At the PBEsol level, Ga2AlBP4 (space group Pm) shows a volume per atom of 17.8 Å3/atom.
At the r²SCANh level, rock salt ScN (space group Fm-3m) shows a calculated VBM–CBM gap of 0.94 eV. As measured, it has a band gap of 0.9 eV.